Simulation summary

| compound | system | theory | remark | result |
|---|---|---|---|---|
| amorphous phase of GeSe | reaction Ge-Ge + H2S → Ge-SH + H-Ge of one molecule with one Ge-Ge bond, at one 2.59 Å bond picked for a low transition state, with the attacked Ge bonded to 3 Se and 1 Ge, and the leaving Ge to 2 Se and 2 Ge at angles of 95°, 100° and 168° to the bond, before the molecule comes | r2SCAN+rVV10 | a learned potential made the glass | atoms-in-molecules (AIM) charge on the Ge undergoing attack 0.68 e; partial charge (Bader) on the leaving Ge 0.55 e |
| amorphous phase of GeS₂ | reaction Ge-S + HBr → Ge-Br + H-S of one molecule with one Ge-S bond, once the molecule has reacted with one 2.35 Å bond between the attacked Ge (bonded to 2 S) and the leaving S (bonded to 2 Ge, bond angle 83°), selected for its low transition state | r2SCAN+rVV10 | a learned potential made the glass | atoms-in-molecules (AIM) charge on the Ge undergoing attack 0.90 e; partial charge (Bader) on the leaving S -0.34 e; net atomic charge of the molecule's Br from Bader analysis -0.50 e; QTAIM charge of the transferred H atom 0.02 e |
| amorphous phase of GeSe₂ | reaction Ge-Se + H2 → Ge-H + H-Se of one molecule with one Ge-Se bond, at the top of the reaction barrier for one typical 2.38 Å bond, first shell of attacked Ge: 4 Se, of departing Se: 2 Ge, starting angle at Se 80° | r2SCAN+rVV10 | a learned potential made the glass; other bonds change too | atoms-in-molecules (AIM) charge on the Ge undergoing attack 0.98 e; partial charge (Bader) on the leaving Se -0.51 e; AIM charge on the attacking hydrogen atom from the reactant molecule -0.19 e; QTAIM charge of the transferred H atom 0.13 e |
| amorphous phase of GeO₂ | reaction Ge-O + HCl → Ge-Cl + H-O of one molecule with one Ge-O bond, reactant state with the molecule at the site, one scissile bond of 1.75 Å picked for a low-energy TS, attacked Ge centre bearing 4 O, departing O bearing 2 Ge at 128° to the scissile bond | r2SCAN+rVV10 | a learned potential made the glass | atoms-in-molecules (AIM) charge on the Ge undergoing attack 2.51 e; partial charge (Bader) on the leaving O -1.24 e; net atomic charge of the molecule's Cl from Bader analysis -0.36 e; QTAIM charge of the transferred H atom 0.35 e |